Within HSE06, Sb substituting for P (8-fold site) in La2ScRh4P3 in P-4m2 (1 in 12) is found to have a DOS within ~0.4 eV of E_F of 0.386 states/eV per atom.